| Crystal | Space group | System | Method | Remark | Surface energy [J/m^2] | experimental value |
|---|---|---|---|---|---|---|
| Pb₂CGe | R3m | (11-20) surface, 4.9 Å thick layer | r2SCAN+SOC | doubtful: it includes the strain energy of another functional's geometry | 0.7 | - |
| AlGa₂P₃ | Imm2 | (100) surface, 3.9 Å thick layer | PET-OMAD-S (machine-learned potential) | - | 0.8 | - |
| InScN₂ | P4/mmm | (110) surface, 9.1 Å thick layer | GGA-PBEsol | - | 1.1 | - |
| rocksalt MgSe | Fm-3m | (110) surface, 9.7 Å thick layer | vdW-DF | - | 0.8 | - |
| delafossite PdCoO2 | R-3m | (11-20) surface, 7.0 Å film | DFT-LDA | doubtful: it includes the strain energy of another functional's geometry | 2.0 | - |
| Al₂NiPt | Pmmm | (110) surface, 10.6 Å thick layer | r²SCAN | doubtful: it includes the strain energy of another functional's geometry | 1.4 | - |
| Co | Fm-3m | (001) surface, 13.9 Å film | GGA-PBEsol | - | 3.0 | Co (Fm-3m): mean surface energy 2.282 J/m² (high temperature, near melting point) |
| Ag2CuSn | Pmn21 | (100) surface, 9.2 Å film | SevenNet-0 (machine-learned potential) | - | 0.6 | - |
| karelianite (V₂O₃) | - | (0001) surface, 9.5 Å thick layer | r2SCAN+D3(BJ)-ATM | doubtful: it includes the strain energy of another functional's geometry | 1.8 | - |
| MnP-type NiSi | Pnma | (100) surface, 10.3 Å film | GGA-PBE | - | 2.1 | - |
| InSc₂N₃ | P2₁/m | (100) surface, 11.1 Å thick layer | PET-MAD-S 1.6+D3(BJ) (machine-learned potential) | - | 3.0 | - |
| AlInAs₂ | P3m1 | (11-20) surface, 8.3 Å thick layer | DFT-LDA | - | 0.6 | - |